First-principles data

Within transition-state theory on RPBE with r2SCAN+rVV10's prefactor, a single Co adatom on a 1-ML pseudomorphic Cu overlayer on Pt(111) (remark: not checked against measurements; it's partly embedded in the top layer; the added element's arrangement is assumed; the prefactor is assumed, and may be tenfold off) is found to have a site-exchange rate per path with a top-layer atom, 25 °C of 5.3e+09 s⁻¹, a site-exchange rate per path with a top-layer atom, 100 °C of 2e+10 s⁻¹ and a site-exchange rate per path with a top-layer atom, 250 °C of 9.6e+10 s⁻¹.
Co_1 on Au(100) was studied in transition-state theory on RPBE with r2SCAN+rVV10's prefactor (remark: the same calculation in r2SCAN+rVV10 missed its lab check on barriers; the prefactor is assumed, and may be tenfold off; only a scale, as the barrier is under 3 kT), where its site-exchange rate per path with a top-layer atom, 250 °C equals 2.7e+11 s⁻¹ and its site-exchange rate per path with a top-layer atom, 400 °C equals 5.1e+11 s⁻¹.
Within transition-state theory on r2SCAN+rVV10, Ge_1 on Cu(110) (remark: this method missed its lab check on barriers; the prefactor is assumed, and may be tenfold off) is found to have a site-exchange rate per path with a top-layer atom, 25 °C of 400000 s⁻¹, a site-exchange rate per path with a top-layer atom, 100 °C of 9.3e+06 s⁻¹, a site-exchange rate per path with a top-layer atom, 250 °C of 3.3e+08 s⁻¹ and a site-exchange rate per path with a top-layer atom, 400 °C of 2.4e+09 s⁻¹.